Simulation summary

Q: What does PBE0-D3(BJ) give for the gas-phase reaction ZnMe(nPr) → ZnMe + nPr?
A: The R(Zn-C_LG) in the reactant, LG = leaving group is 1.942 angstrom, the total Wiberg-Mayer bond order to the dissociating ligand is 0.55, the relaxed force constant of the bond that breaks is 216 N/m, the total Bader charge of the departing ligand in the reactant complex is -0.39 e and the electronic dissociation energy with fragments kept at their geometries in the reactant is 325 kJ mol⁻¹.

Q: What does PBE0-D3(BJ) give for the gas-phase reaction ZnMe(OH) → Zn(OH) + Me?
A: The R(Zn-C_LG) in the reactant, LG = leaving group is 1.905 angstrom, the total Wiberg-Mayer bond order to the dissociating ligand is 0.67, the relaxed force constant of the bond that breaks is 245 N/m, the total Bader charge of the departing ligand in the reactant complex is -0.34 e and the electronic dissociation energy with fragments kept at their geometries in the reactant is 356 kJ mol⁻¹.

Q: What does PBE0-D3(BJ) give for the gas-phase reaction Zn(iPr)Cl → ZnCl + iPr?
A: The R(Zn-C_LG) in the reactant, LG = leaving group is 1.938 angstrom, the total Wiberg-Mayer bond order to the dissociating ligand is 0.64, the relaxed force constant of the bond that breaks is 215 N/m, the total Bader charge of the departing ligand in the reactant complex is -0.29 e and the electronic dissociation energy with fragments kept at their geometries in the reactant is 301 kJ mol⁻¹.

Q: What does PBE0-D3(BJ) give for the gas-phase reaction Zn(iBu)2 → Zn(iBu) + iBu?
A: The R(Zn-C_LG) in the reactant, LG = leaving group is 1.947 angstrom, the total Wiberg-Mayer bond order to the dissociating ligand is 0.54, the relaxed force constant of the bond that breaks is 211 N/m, the total Bader charge of the departing ligand in the reactant complex is -0.40 e and the electronic dissociation energy with fragments kept at their geometries in the reactant is 328 kJ mol⁻¹.

Q: What does PBE0-D3(BJ) give for the gas-phase reaction ZnHPh → ZnH + Ph?
A: The R(Zn-C_LG) in the reactant, LG = leaving group is 1.920 angstrom, the total Wiberg-Mayer bond order to the dissociating ligand is 0.47, the relaxed force constant of the bond that breaks is 242 N/m, the total Bader charge of the departing ligand in the reactant complex is -0.43 e and the electronic dissociation energy with fragments kept at their geometries in the reactant is 359 kJ mol⁻¹.

Q: What does PBE0-D3(BJ) give for the gas-phase reaction Zn(nPr)Cl → ZnCl + nPr?
A: The R(Zn-C_LG) in the reactant, LG = leaving group is 1.927 angstrom, the total Wiberg-Mayer bond order to the dissociating ligand is 0.65, the relaxed force constant of the bond that breaks is 225 N/m, the total Bader charge of the departing ligand in the reactant complex is -0.30 e and the electronic dissociation energy with fragments kept at their geometries in the reactant is 326 kJ mol⁻¹.

Task: estimate the PBE0-D3(BJ) result for the gas-phase reaction Zn(tBu)2 → Zn(tBu) + tBu.
Answer: R(Zn-C_LG) in the reactant, LG = leaving group 1.967 angstrom, total Wiberg-Mayer bond order to the dissociating ligand 0.50, relaxed force constant of the bond that breaks 196 N/m, total Bader charge of the departing ligand in the reactant complex -0.39 e and electronic dissociation energy with fragments kept at their geometries in the reactant 270 kJ mol⁻¹

Task: estimate the PBE0-D3(BJ) result for the gas-phase reaction ZnHMe → ZnH + Me.
Answer: R(Zn-C_LG) in the reactant, LG = leaving group 1.926 angstrom, total Wiberg-Mayer bond order to the dissociating ligand 0.51, relaxed force constant of the bond that breaks 231 N/m, total Bader charge of the departing ligand in the reactant complex -0.40 e and electronic dissociation energy with fragments kept at their geometries in the reactant 352 kJ mol⁻¹